First-principles data

1. AuRhO2 (R-3m), +5.4% shear strain between [1-100] and [0001]: HSE06 hybrid DFT (remark: doubtful: two programs disagree under PBEsol) computed minimum direct band gap 2.987 eV, optical transition energy (median) 5.437 eV
2. orthorhombic calcium nitride CaN6 (Fddd, No. 70), ε_biax = -2.4% in the (100) plane: B3PW91 computed minimum direct band gap 5.005 eV
3. monoclinic Bi4Pb4Se5Te5 (Pm, No. 6), +2.4% equibiaxial strain in (001), other strain components zero: HSE06@PBE computed minimum direct band gap 1.073 eV
4. monoclinic PtI2Br (C2/c, No. 15), +2% equibiaxial strain in (001), other strain components zero: DFT (PBEsol) computed minimum direct band gap 0.195 eV